HISS predicts that a neutral Se-on-Hg antisite (site 4 of 5) in CdHg5SeTe5 (P1) (24-atom cell) has a computed largest eigenvalue gap in the neighborhood of the Fermi level of 0.759 eV and a computed electronic gap between occupied and empty levels of 0.759 eV.
GGA-PBEsol predicts that ordered In0.25Al0.75P (No. 8) has a formation energy of -0.47 eV/atom.